Within PBEsol on r²SCAN geometries, a-SiO<sub>2</sub> (low density) containing one interstitial In atom (charge +1, Fermi level at mid-gap, mean over cells' lowest sites) (remark: not checked against measurements; the glass is a bond-switching model) is found to have an insertion energy relative to bulk In of 0.66 eV and a dissolution energy with respect to a free In atom of -2.06 eV.
Within TASK on r²SCAN geometries, bulk Ge (Fd-3m) containing Al_Ge defects at a site fraction of 1.85% (8.1×10²⁰ cm⁻³) (periodic array of neutral dopants, at the undoped r2SCAN lattice, no spin-orbit coupling, conduction band edge taken at L) (remark: not checked against measurements) is found to have a p/N<sub>A</sub> of 1.
Zn(N(CH3)2) adsorbed on Mo(110) was studied in rev-vdW-DF2 (remark: this method missed its lab check), where its energy of formation from Zn(s), CH<sub>4</sub>(g), NH<sub>3</sub>(g) and H<sub>2</sub>(g) equals 0.70 eV.
Within r²SCAN+rVV10, SiMe3(NEt2) adsorbed on bare RuO2(110) (coverage 0.85 per nm², intact) (remark: the slab's magnetism is unchecked; the slab's magnetism is probably much exaggerated; at best metastable, as a reacted form is lower in r2SCAN+rVV10) is found to have a shortest H-Ru bond length between adsorbate and surface of 1.99 Å, a largest change in C-H bond length on adsorption of 0.072 Å, a largest change in Si-C bond length on adsorption of 0.034 Å and a largest change in C-N bond length on adsorption of -0.031 Å.
Within rev-vdW-DF2, the MoSi<sub>2</sub>(10-11) surface reaction SiHBr<sub>3</sub>* → SiHBr<sub>2</sub>* + Br* (hexagonal crystal structure, Si-terminated slab) (remark: the saddle is mainly another motion than the bond's breaking; further bonds break past the saddle) is found to have a Si-Br separation at the saddle point for the dissociating bond of 2.25 Å, a magnitude of the imaginary vibrational wavenumber at the saddle point, slab kept rigid of 127 1/cm, a net Bader charge of the adsorbate at the transition state of -0.12 e and a ZPE difference between transition state and initial state of -0.06 eV.
Within HSE06 ΔSCF on r²SCAN geometries, the aluminum–vacancy complex (Al<sub>Zr</sub>–V<sub>O</sub>) in monoclinic ZrO<sub>2</sub> in P2<sub>1</sub>/c (charge +1, on the O site with 3 Zr at 2.05 to 2.16 Å, atom: Zr with 6 O at 2.04 to 2.22 Å, 2.3 Å from the defect) (remark: such values missed their lab check, which had only other elements) is found to have a Zr 3d core-level binding energy shift from the defect-free crystal of 0.37 eV.
a free pair of neutral copper and rhenium atoms (lowest electronic state found, head-on collision, by centre-of-mass energy) was studied in scalar-relativistic MP2 (remark: not checked against measurements; lacks spin-orbit coupling, which matters here; less sure, as one determinant describes the pair poorly), where its apsis of the collision at 10 eV equals 1.581 Å and its apsis of the collision at 100 eV equals 1.086 Å.
Within ωB97M-V/C-PCM//B3LYP-D4, the reaction TaO(OH)<sub>2</sub>-OTaO(OH)<sub>2</sub> + CH3COOH (aq, Ta-O cleavage, Ta<sub>2</sub>O<sub>5</sub> cluster model) (3 further explicit waters, etchant at 1 mol/L, a path on which the metal first binds the new group) (remark: this method missed its lab check; includes the metal's uptake of water; the metal may hold too few waters; forms with a further bridge, which can be much lower, were left out) is found to have a free energy of the product complex with respect to the isolated reactants at 25 °C of -91.0 kJ/mol.
Within transition-state theory on optB88-vdW//r²SCAN+rVV10, MoO2Cl2 adsorbed on a full inhibitor layer of CF3COOH (bound by CF3COOH + NH2* → C2O2F3* + NH3; 3.4 per nm²), less one molecule per cell, on a-Si<sub>3</sub>N<sub>4</sub> with 4.3 NH<sub>2</sub>/nm² and 4.3 NH/nm² (1.16 nm² cell) (remark: not checked against measurements; one patch of a glass that a learned potential made; the slab has a lower form; with estimated vibrations) is found to have an Arrhenius activation energy of molecular desorption at 400 °C of 1.00 eV, a decadic logarithm of the molecular desorption rate constant in s⁻¹ at 250 °C of 8.2, a decadic logarithm of the molecular desorption rate constant in s⁻¹ at 400 °C of 10.4 and a decadic logarithm of the molecular desorption rate constant in s⁻¹ at 550 °C of 11.8.
an added In atom in a-TaN (relaxed from the largest voids, mean over sites) was studied in r2SCAN (remark: a learned potential made the glass), where its Bader partial charge of indium at rest, not at the saddle point equals 0.27 e, its V<sub>Bader</sub>(In) at the energy minimum equals 19.5 Å3, its local magnetic moment of In in the relaxed position equals 0.0 μB and its shortest In–X distance (X = any atom), relaxed geometry equals 2.26 Å.
Within PBEsol, the band of the Mo-O stretch of O bonded to Mo and Si (mixed with the Si-O stretch of O bonded to Mo and Si; one mode per cell) at the reacting site after the step O-MoCl4* + H2O + H2O → O-MoCl3(OH)* + HCl + H2O (earlier: MoCl5 binds at O-H and loses Cl as HCl) on Q³ α-cristobalite SiO<sub>2</sub>(101) surface (4.9 SiOH nm⁻²) (1.6 nm² cell) (remark: the product may have lower forms) is found to have an average length of the bonds undergoing the stretching vibration of 1.797 Å.
Indium-site zirconium (Zr<sub>In</sub>) in InSb was studied in HSE06 (remark: this method missed its lab check), where its maximum stable charge state, q<sub>max</sub> equals 1 e and its lower limit of the stable charge states equals 0.00 e.
Within optB88-vdW//rev-vdW-DF2, AlCl(ads) on Pt(111) (1.29 nm² cell) (remark: not checked against measurements; may be far too high, as forms that rebuild the surface were set aside) is found to have a mean adsorption energy (per adsorbate, negative for favorable adsorption) at a surface density of 9.3 nm⁻² of -3.52 eV.
Gold diffusing by the vacancy mechanism in TaSi<sub>2</sub> in P6<sub>2</sub>22 (on Si's site, paired with a vacancy of Si) was studied in r2SCAN, where its Bader charge of Au in the lowest-energy configuration equals -0.98 e, its Au magnetic moment in the lowest-energy configuration equals 0.0 μB, its defect-induced volume change upon relaxation, lowest-energy state equals 5.5 Å3, its shortest Au-Si distance in the lowest-energy state equals 2.62 Å and its shortest Au-Ta distance in the lowest-energy state equals 2.68 Å.
atomic S adsorbed on amorphous Al2O3 with 7.2 OH per nm² (coverage 0.90 per nm²) was studied in ωB97M-V//r²SCAN+rVV10 (remark: not checked against measurements; one small patch, and a learned potential made the glass; the surface is metastable, as it has a lower form; at best metastable, as a reacted form is lower in r2SCAN+rVV10), where its adsorption energy E<sub>ads</sub> (negative = exothermic) equals -1.54 eV.
Within LC-ωPBE-D3(BJ)/SMD//B3LYP-D4, aqueous Si-Si bond breaking by H2O with the aid of 1,2-diaminoethane for silicon modeled as a Si(SiH<sub>3</sub>)<sub>2</sub>(OH)-SiH<sub>3</sub> cluster (3 further explicit waters, etchant at 1 mol/L, associative path) (remark: this method missed its lab check; the change with temperature is unreliable) is found to have a log10 of the per-bond transition state theory rate in s⁻¹ at 80 °C in 1 M etchant of 4.3.
Within r2SCAN, an O atom (neighbours Ga at 1.93 Å (which has 5 O), Zn at 1.95 Å (4 O), In at 2.13 Å (6 O), Zn at 2.27 Å (5 O); 2.52 Å from the defect) at interstitial H (charge 0; as H on metal; nearest metals Zn at 1.8 Å, Ga at 2.5 Å, Ga at 2.6 Å, Ga at 2.8 Å and Zn at 2.9 Å) in amorphous-phase InGaZnO<sub>4</sub> (remark: a learned potential made the glass; the structure isn't a minimum in HSE06; this form is never the stable one in HSE06) is found to have a one-third of the trace of the ¹⁷O hyperfine tensor of -32.5 MHz, a principal ¹⁷O hyperfine coupling constant of smallest magnitude of -18.5 MHz, an intermediate-magnitude principal value of the ¹⁷O hyperfine tensor of -18.9 MHz and a ¹⁷O hyperfine coupling A<sub>zz</sub> (largest-magnitude principal value) of -59.9 MHz.
Within r2SCAN, C in Fd-3m (in tension along [221], other stresses relaxed) (remark: this method missed its lab check) is found to have an ideal strength in tension (first peak of the true stress vs. strain curve) of 91.0 GPa and a σ<sub>ideal</sub>/E of 0.075.
Mo self-diffusion along the coincidence interface of Mo(110) with Ta-terminated WC-type TaN(0001) (matched at 15:14 surface cells, rotated by 0.4°, TaN strained by 1.4% and -0.7%) was studied in PBEsol (remark: the same calculation in r2SCAN missed its lab check; an idealized interface; metastable, as the host can rebuild around the defect), where its E<sub>m</sub> of the Mo self-interstitial along [-111] equals 0.81 eV and its E<sub>m</sub> of the Mo self-interstitial along [1-12] equals 0.44 eV.
Within ωB97M-V//ωB97X-D3(BJ), the breakup of the free negative ion RuI<sub>4</sub>⁻ into RuI<sub>3</sub>⁻ and I fragments (remark: not checked against measurements; unsure, as CCSD(T) disagrees; a ground state's spin is unsure) is found to have a dissociation energy at 0 K of 1.35 eV.
Within a collision-limit estimate on CCSD(T)//PBE0-D3(BJ), the gas-phase reaction RuCpI(CO)2 → RuCp(CO)2 + I (remark: not checked against measurements) is found to have a log₁₀ of the upper-bound high-pressure-limit rate coefficient in s⁻¹ at 200 °C of -10.3, a log₁₀ of the upper-bound high-pressure-limit rate coefficient in s⁻¹ at 300 °C of -5.6 and a log₁₀ of the upper-bound high-pressure-limit rate coefficient in s⁻¹ at 400 °C of -2.2.
Within a collision-limit estimate on CCSD(T)//PBE0-D3(BJ) with Lindemann falloff, the gas-phase reaction Al(CH3CH(CH2)CH3)Br2 → Al(CH3CH(CH2)CH3)Br + Br (remark: not checked against measurements) is found to have a lg(k<sub>upper</sub> / s⁻¹) at 300 °C, 100 Pa of N<sub>2</sub> of -22.0.
gaseous CH3CHNCH3 was studied in PBE0-D3(BJ), where its dipole moment μ equals 1.49 D, its HOMO energy equals -7.21 eV, its calculated HOMO/LUMO gap, ΔE(H-L) equals 7.12 eV, its zero-point vibrational energy equals 252.8 kJ/mol and its standard entropy S° at 298 K equals 294 J/(mol K).
Cu(111) slab, initially bare, with N surface coverage of 4.6 atoms per square nanometre (0.66 nm² cell) was studied in r²SCAN+rVV10 (remark: a rebuilt layer, which a real surface needn't reach), where its no. of broken back bonds (whole cell) equals 6.